Computed values

r2SCAN meta-GGA predicts that a Ga atom (bonded to 6 O; 3.44 Å from the defect) at an O vacancy (charge +2; the missing O was bonded to 4 In; nearest metals In at 2.0 Å, In at 2.2 Å, In at 2.3 Å, In at 2.3 Å and Ga at 3.4 Å) in a-InGaZnO (In:Ga:Zn = 10:1:1) (remark: not checked against measurements; a learned potential made the glass; without the cell's charged background, about 0.2 eV higher per unit of positive charge; with the core hole its sign may differ) has an initial-state Ga 1s core-level binding energy shift relative to the Ga average in the defect-free film of -0.41 eV and a Ga 1s BE shift (initial state only, same atom, defective minus pristine) of -0.02 eV.
RPBE ΔSCF on r2SCAN+rVV10 geometries gives a surface Cu atom (bonded to 9 Cu, and to B and Cl of the adsorbate; 0.1 Å above the adsorbate-free surface's top heavy atom) beside the adsorbed product of the step BCl3 → BCl2* + Cl* on clean Cu(111) surface (coverage 1.14 per nm²) (remark: its lab check passed, but had no case like this; the product may have lower forms) a Cu 2p3/2 binding energy (referenced to the Fermi level, calibrated to one measured line) of 932.69 eV and a binding energy offset of the copper 2p3/2 photoemission peak from the substrate's own peak of -0.12 eV.
optB88-vdW//rev-vdW-DF2 predicts that the dissociation of adsorbed Si$_{3}$H$_{8}$ into adsorbed SiH$_{3}$SiHSiH$_{3}$ and H on the Cl-covered, Si-terminated CoSi$_{2}$(111) surface (9.0 Cl nm⁻²) (1.12 nm² cell) (remark: not checked against measurements; the surface itself rearranges; the layer rearranges into a higher form than its reference, and a lower one may exist; may include a further rebuilding of the surface) has a reaction energy for separately adsorbed reactants and products of 1.27 eV.
CCSD(T)//ωB97X-D3(BJ) predicts that the exchange reaction Ta(CH$_{3}$)$_{3}$I$_{2}$(g) + Al(CH$_{3}$)$_{3}$(g) → Ta(CH$_{3}$)$_{4}$I(g) + Al(CH$_{3}$)$_{2}$I(g) (remark: not checked against measurements) has a 298 K reaction enthalpy of 11.3 kJ mol⁻¹.